Computed values

According to harmonic transition-state theory on r2SCAN+rVV10//rev-vdW-DF2, the reaction Mo(N(CH3)2)4* → Mo(N(CH3)2)3* + N(CH3)2* on Mo(110) precovered with 11.4 O per nm² (1.75 nm² cell) (remark: the same calculation in rev-vdW-DF2 missed its lab check on clean surfaces' barriers; the layer has a lower arrangement that the search missed; the saddle has no imaginary mode on a rigid slab; the layer rearranges into a higher form than its reference, and a lower one may exist; getting through the layer probably has a higher barrier; may be too fast, as any rise to the separated fragments isn't counted) has a decadic logarithm of the reactive sticking coefficient at 300 °C in the absence of blocking by the layer of 0.0.
At the harmonic transition-state theory on rev-vdW-DF2 level, the reaction RuO2* → RuO* + O* on Ru(0001) precovered with 5.9 N per nm² (1.02 nm² cell) (remark: this method missed its lab check on clean surfaces' barriers; any barrier to entering the layer is left out) shows a decadic logarithm of the reactive sticking coefficient at 300 °C in the absence of blocking by the layer of 0.0.